First-principles data

Within hybrid DFT (HSE06), InGa₃S₂Se₄ [P1, no. 1] is found to have a mean atomic volume of 26 Å^3/atom.